* reaction SiHCl3(g) → 1/4 Si(s) + 3/4 SiCl4(g) + 1/2 H2(g): r2SCAN+rVV10//rev-vdW-DF2 (remark: not checked against measurements) reaction energy (electronic) 0.00 eV, Gibbs free energy change at 200 °C for gaseous reactants and products each at 1 bar -0.07 eV, Gibbs free energy change at 300 °C for gaseous reactants and products each at 1 bar -0.08 eV, Gibbs free energy change at 400 °C for gaseous reactants and products each at 1 bar -0.09 eV
* InP in F-43m, Li_i at a (110) anti-phase boundary (APB), with an in-plane translation away from the ideal structure, q = +1: r²SCAN (remark: not checked against measurements; the reference site may not be converged) ΔE_seg, most favourable site in the fault, negative values favouring segregation 0.262 eV, segregation energy at the lowest-energy site near the fault (negative = bound) 0.000 eV
* HfN in Fm-3m, F_i diffusion, at the highest-energy saddle point for 3D diffusion, F coordinated by 2 Hf and 2 N: r²SCAN minimum F-Hf distance 1.94 angstrom, minimum F-N distance 2.09 angstrom, distance between the F atom and the closest N site of the perfect lattice 1.59 angstrom, site-to-site distance d for the F jump 2.26 angstrom
* short-circuited IrAl/PbTiO3/IrAl (001) heterostructure with Ir-terminated IrAl and with PbTiO3 in the tetragonal P4mm phase, 16 cation planes thick, ending in TiO2 below and PbO above, CsCl-type IrAl strained to fit the film, abrupt single-domain model, polarized toward the top interface: TASK on r2SCAN+rVV10 geometries (remark: the same calculation in HSE06 missed its lab check; the electrode is strained by up to 8.3%) Schottky barrier for electrons Φ_Bn (P away from the contact) 0.96 eV, electron injection barrier at the electrode to which the polarization points 0.88 eV, hole Schottky barrier height with polarization pointing away from the interface 1.59 eV, p-type Schottky barrier with polarisation pointing towards the interface 1.68 eV
* the reaction AlH2(Cp)* → AlH2* + (Cp)* on Al-terminated RuAl(100): rev-vdW-DF2 (remark: this method missed its lab check) activation barrier relative to the adsorbed reactant 0.70 eV, transition-state energy relative to the gas-phase reactant -1.79 eV
* aqueous-phase scission of the yttrium–oxygen bond in Y(OH)F(H2O)-OY(OH)2(H2O) (a molecular model for Y2O3) by H2O2 (whose oxygen–oxygen bond stays intact), 3 additional explicit waters, etchant concentration 1 mol/L, via initial coordination of the entering group to the metal: ωB97M-V/C-PCM//B3LYP-D4 (remark: this method missed its lab check; the metal has fewer neighbors than in many solids, so may react far more easily than its film; the metal may hold too few waters; ωB97M-V's barriers on metals are below measured ones; forms with a further bridge, which can be much lower, were left out) activation free energy at 25 °C (largest rise from the reactants or any earlier minimum) 75.8 kJ/mol, log₁₀(k_TST/s⁻¹) per bond (25 °C, [etchant] = 1 M) -0.5
* LaF3 (0001) surface, reaction La(NMe2)* + F* + Ga(NMe2)3(g) → La(NMe2)2* + GaF(NMe2)2(g) at a top La atom (originally bonded to 9 F), 1.33 nm² supercell: r2SCAN+rVV10 (remark: not checked against measurements; a state may be metastable) reaction energy of the ligand's uptake 1.01 eV
* Ti-doped polar orthorhombic HfO2 (Pca2₁) with Ti on 12.5% of cation sites, (111) layer biaxially strained by +2%, one Hf28Ti4O64 quasirandom cell, no configurational averaging: GGA-PBEsol (remark: not checked against measurements) ε_r^S (static, mean) 35.7, ε_zz^S (static, z along the film normal) 33.8, mean electronic dielectric constant 5.38, ε_a at fixed strain (static, long axis) 26.1, static dielectric constant along b at fixed strain 37.9, static dielectric constant parallel to the polarization axis c at constant strain 43.0
* N on O's site near the interface of amorphous Al2O3 on amorphous InGaZn4O7, 6.4 Å into the amorphous InGaZn4O7 from interface 1: HSE (remark: one site in one model; includes a wider rearrangement of the stack; this method missed its lab check) ε(+3/+2) − E_VBM, a-InGaZn4O7 1.21 eV
* gas-phase ion-pair formation e⁻ + Rh(acac)2 → Rh(acac)⁺ + acac⁻ + e⁻, acac: acetylacetonato: PBE0-D3(BJ)//ωB97X-D3(BJ) (remark: not checked against measurements) thermochemical onset at 0 K 8.17 eV
* HfO2:Lu (Pca2₁, 6.25% cation-site substitution, 1.56% of O sites vacant for charge balance), at zero stress, single quasirandom Hf30Lu2O63 supercell without domain walls, tensor axes: 1 long axis, 3 along P (P = 0 in fluorite): r2SCAN+rVV10 (remark: not checked against measurements) elastic stiffness C44 92 GPa, elastic stiffness C55 89 GPa, elastic stiffness C66 127 GPa
* polar orthorhombic (Pca21) HfO2 with Al on 6.25% of the cation sites, Ce on 3.12% of the cation sites and compensating vacancies on 1.56% of the O sites, stress-free, one quasi-random Hf29Al2CeO63 cell: r2SCAN+rVV10 mass per unit volume 10.036 g/cm3, effective polar vibrational mode frequency 297 cm⁻¹
* otherwise clean Si0.5Ge0.5(001)-(2×1) strained to the Si lattice constant (−2.0%), reaction Si2H5* → SiH(SiH3)* + H* (decomposition of an adsorbed fragment; the group's H moves to a surface Si atom that is three or more bonds from its site, and its Si atom bonds to a surface Si atom that is bonded to its site) at the two atoms of one dimer (Si-Si2H5 and Si-H), 2.36 nm² supercell: transition-state theory on HSE06-D3(BJ)//r2SCAN+rVV10 (remark: r2SCAN+rVV10 missed its lab check on barriers; a lower path may exist; a spin crossing wasn't calculated; a structure isn't fully relaxed; one random arrangement of the alloy) log10(k/s⁻¹) at 400 °C 3.4, log10(k/s⁻¹) at 600 °C 5.6, log10(k/s⁻¹) at 800 °C 6.9, log10(k/s⁻¹) at 1000 °C 7.9
* anatase phase of TiO2, (101)-oriented film under +1% biaxial strain, space group C2/m, axes of the ideal anatase cell, single domain, 0 K, constant strain: GGA-PBEsol (remark: the same calculation in r2SCAN+rVV10 missed its lab check) average total (electronic + ionic) dielectric constant 56.3, static dielectric constant ε_s normal to the film plane 53.4, static dielectric constant along a 58.7, b-axis static dielectric constant 80.1, static permittivity parallel to the c axis 30.2
* O⁻ formation from gaseous AsO2F by electron-induced ion-pair dissociation, leaving AsOF⁺: ωB97M-V//ωB97X-D3(BJ) (remark: not checked against measurements; unsure, as CCSD(T) disagrees) thermochemical onset at 0 K 12.25 eV
* one NO molecule on a suspended pristine bilayer of hexagonal SiO2: r2SCAN+rVV10 zero-point energy correction at the permeation transition state relative to the free gas 0.051 eV
* an isolated pair of neutral Be and La atoms, lowest electronic state found: scalar-relativistic r2SCAN energy of the highest occupied orbital at an internuclear distance of 0.125 Å -2.36 eV, energy of the highest occupied orbital at an internuclear distance of 0.15 Å -2.62 eV, energy of the highest occupied orbital at an internuclear distance of 0.2 Å -2.61 eV, energy of the highest occupied orbital at an internuclear distance of 0.25 Å -2.65 eV, energy of the highest occupied orbital at an internuclear distance of 0.3 Å -2.76 eV, energy of the highest occupied orbital at an internuclear distance of 0.35 Å -2.89 eV
* an extra Zn atom in phosphosilicate glass with one P to eight Si, Fermi level at mid-gap: r2SCAN+rVV10 on r2SCAN geometries (remark: not checked against measurements; the glass is a bond-switching model; no lower charge was tried) energetically favored charge state 0.00 e
* gas-phase reaction Li(triaz) → Li + triaz, triaz: 1,3-diisopropyltriazenido: ωB97M(2)//PBE0-D3(BJ) (remark: not checked against measurements) BDE at 298 K 366.0 kJ/mol
* polar orthorhombic (Pca21) HfO2 with Ga on 12.5% of the cation sites and Nb on 12.5% of the cation sites, stress-free, one quasi-random Hf24Ga4Nb4O64 cell, single domain, axis 1 the long one and 3 along the polarization as counted from fluorite: r2SCAN+rVV10 (remark: not checked against measurements) elastic stiffness C44 80 GPa, elastic stiffness C55 66 GPa, elastic stiffness C66 105 GPa
* LuNiAl2 in Cmcm, r2SCAN structure, axes a < c < b: PBEsol + Boltzmann transport with a constant mean free path (remark: not checked against measurements) transverse orbital magnetoresistance Δρ/ρ at Bλ = 100 T nm (averaged over three axes) 1.0 %, transverse orbital magnetoresistance Δρ/ρ at Bλ = 1000 T nm (averaged over three axes) 25 %, ordinary (orbital) longitudinal magnetoresistance averaged over three axes at a field–mean-free-path product of 100 T nm 0.43 %, ordinary (orbital) longitudinal magnetoresistance averaged over three axes at a field–mean-free-path product of 1000 T nm 9.4 %
* reaction cyclo[C(CH2CH3)(SiH2)CHCHCHCH]* → cyclo[C(CH2CH3)(SiH)CHCHCHCH]* + H* on Ni/Si-terminated NiSi(010) (axes b < a < c): harmonic transition-state theory on r2SCAN+rVV10//rev-vdW-DF2 (remark: the same calculation in rev-vdW-DF2 missed its lab check on barriers) log₁₀ of the forward rate constant k_f (s⁻¹) at 200 °C 10.8, log₁₀ of the forward rate constant k_f (s⁻¹) at 300 °C 11.2, log₁₀ of the forward rate constant k_f (s⁻¹) at 400 °C 11.6, log10 of the reverse rate constant in s⁻¹ at 300 °C, per site at unit coverages 7.9
* Hf-site Re in free-standing 1T-HfS2 single layer: HSE (remark: such values missed their lab check) transition level ε(0/-) measured from the VBM 1.91 eV, transition level ε(0/-) measured down from the CBM 0.28 eV, ε(0/-1) vs. vacuum -5.15 eV, transition level ε(-/2-) measured from the VBM 2.41 eV, transition level ε(-/2-) measured down from the CBM -0.23 eV, ε(-1/-2) vs. vacuum -4.65 eV
* hydroxylated monoclinic ZrO2(-111), with 4.5 bridging OH per nm², tetrakis(dimethylamido)hafnium adsorbed on a full inhibitor layer of bis(dimethylamino)dimethylsilane (bound by SiMe2(NMe2)2 + H* → SiC4H12N* + C2H7N; 2.3 per nm²), 1.33 nm² cell: transition-state theory on ωB97M-V//r2SCAN+rVV10 (remark: not checked against measurements; the reference layer relaxed to a lower form; with estimated vibrations) decadic logarithm of the molecular desorption rate constant in s⁻¹ at 150 °C 12.5
* near-interface W_In plus H in an a-Al2O3/a-In3GaZn2O8 stack, 2.5 Å into the a-In3GaZn2O8 from interface 1: HSE (remark: one site in one model; one charge is only metastable; includes a wider rearrangement of the stack; its depth differs with its charge; this method missed its lab check) ε(+4/+3) − E_VBM, a-In3GaZn2O8 3.59 eV
* the gas-phase dissociative electron attachment e⁻ + TaHCl → TaCl + H⁻: r2SCAN-D4//ωB97X-D3(BJ) (remark: not checked against measurements; includes a large, rough spin-orbit shift; a ground state's spin is unsure) thermochemical onset at 0 K 2.48 eV
* gaseous RuOCl2⁺, doublet, cation of: dichlorooxoruthenium: r2SCAN-D4//ωB97X-D3(BJ) ΔE_el(doublet → quartet) 0.11 eV
* aqueous [Co(C5H7O2)(H2O)4]⁺, octahedral, quartet, ligand bound by 2 carbonyl O; ligand, in any protonation state: acetylacetonate: ωB97M-V/SMD//B3LYP-D4 with no outer waters net atomic charge of cobalt from intrinsic atomic orbitals 1.41 e, intrinsic atomic orbital charge on the acetylacetonate ligand -0.74 e, mean q_IAO per H₂O ligand 0.08 e, maximum hydrogen IAO charge 0.432 e, unpaired spin population on the Co atom 2.78
* gas-phase reaction Rh(EtCp)(cod) → Rh(EtCp) + cod, cod: 1,5-cyclooctadiene: a collision-limit estimate on ωB97M-V//PBE0-D3(BJ) (remark: not checked against measurements; unsure, as CCSD(T) disagrees) log10(k∞,max/s⁻¹) at 200 °C -15.5, log10(k∞,max/s⁻¹) at 300 °C -9.0, log10(k∞,max/s⁻¹) at 400 °C -4.4
* asymmetric 26.5° grain boundary (7 -12 4)/(-13 -6 2) (Σ19) in fcc Cu: LAK + Landauer transport (remark: the same calculation in r2SCAN missed its lab check; may depend on the cell's size) specific resistance (resistance × area) 0.190 fΩ m², 1 − T̄ for electrons incident from the (7 -12 4) grain (T̄ = mean transmission probability) 17.5 %, 1 − T̄ for electrons incident from the (-13 -6 2) grain (T̄ = mean transmission probability) 18.1 %, Landauer conductance divided by cross-sectional area 0.9403 ×10¹⁵ S/m²
* gas-phase negative ion formation via e⁻ + GaHF2 → GaHF + F⁻: ωB97M-V//ωB97X-D3(BJ) (remark: not checked against measurements) thermochemical onset at 0 K 2.07 eV
* the gas-phase dissociative ionization e⁻ + InS → In + S⁺ + 2 e⁻: r2SCAN-D4//ωB97X-D3(BJ) (remark: not checked against measurements) thermochemical onset at 0 K 13.60 eV